First-principles data

formula & symmetry & case & theory & remark & result \\
\hline
InAl2GaAsPSb2 & No. 1 & superlattice with 1/1 periodicity & DFT (PBEsol) & - & volume 26.2 Å³ per atom \\
TiRh2 & C2/m & - & DFT (PBEsol) & - & volume 14.0 Å³ per atom \\
Cu2Zn2Ge & P-3m1 & - & MACE-MPA-0 (machine-learned potential) & - & elastic constant C44 29.76 GPa; highest zone-centre vibration of the computed cell 204.2 cm⁻¹; Poisson's ratio (Hill average) 0.362; longitudinal speed of sound in a polycrystal 4.109 km/s; transverse speed of sound in a polycrystal 1.912 km/s; elastic Debye temperature 259.0 K \\
Ta2AsP & No. 25 & superlattice with 4/4 periodicity & r2SCAN meta-GGA & - & formation energy -0.81 eV per atom \\
PbZnSe2 & - & 2D sheet & HSE06 hybrid DFT & doubtful & ionization energy 3.34 eV \\
SrPt2Sb2 & No. 129 & - & DFT (PBEsol) & - & density of states within about 0.4 eV of the Fermi level 0.480 states/eV per atom \\
Y2FeAg & No. 123 & - & DFT (PBEsol) & - & lattice constant a 3.321 Å; lattice constant c 7.325 Å; density 7.021 g/cm³; mean distance to the nearest neighbour 2.914 Å; mean distance from Ag to its 14 nearest neighbours 3.255 Å \\
CsRbCd2SbBi & No. 28 & superlattice with 2/2 periodicity & HSE06 hybrid DFT & - & calculated band gap 0.00 eV \\
YLuTa2N4 & P-6m2 & 2 + 2 superlattice & r2SCAN+rVV10 & - & calculated band gap 0.00 eV \\
VCrSnC & No. 164 & - & PBEsol+DMFT & - & calculated band gap 0.00 eV \\
Ba2SnPbO6 & No. 123 & superlattice with 2/2 periodicity & DFT-LDA & doubtful: it includes the strain energy of another functional's geometry & formation energy -2.36 eV per atom \\
Mo3W3Ge2 & R32 & 1 + 1 superlattice & r2SCAN meta-GGA & - & density 13.44 g/cm³; mean distance to the nearest neighbour 2.547 Å; lattice constant a 7.006 Å; lattice constant c 8.582 Å; mean distance from Mo to its 14 nearest neighbours 2.879 Å; mean distance from W to its 14 nearest neighbours 2.879 Å \\